Simulation summary

[r2SCAN+rVV10] (100) GeSbTe surface (space group C2/m, #12): E_surf = 0.21 J/m2
[r²SCAN] CuGaSiSe4 (space group I-4), (110) surface: E_surf = 0.47 J/m2
[r2SCAN+rVV10] (111) Ba3O2 surface (space group I4_1md, #109) (remark: perhaps lowered by a distortion): E_surf = 0.39 J/m2
[r²SCAN] (101) CdIn4I6 surface (space group P4/mnc, #128) (remark: perhaps lowered by a distortion): E_surf = 0.19 J/m2
[r²SCAN] (10-13) KAlMo2O8 surface (space group P-3m1, #164): E_surf = 0.40 J/m2
[r²SCAN] (0001) Ti5Sn2C3 surface (space group R-3m, #166): E_surf = 1.98 J/m2
[r2SCAN+D4] GeSiSe3 (space group P21/c), (120) surface: E_surf = 0.20 J/m2
[r²SCAN] (100) Sc2Ti3Ge4 surface (space group P2_1/c, #14): E_surf = 1.47 J/m2
[r²SCAN] (011) ZnCrO4 surface (space group Cmcm, #63), without spin polarization: E_surf = 0.42 J/m2
[r²SCAN] (110) ScCo3C surface (space group Pm-3m, #221): E_surf = 2.49 J/m2
[r2SCAN+rVV10] (101) BaCaSn surface (space group Pnma, #62): E_surf = 0.67 J/m2
[r²SCAN] (102) Cd3BeTe4 surface (space group I-42m, #121): E_surf = 0.29 J/m2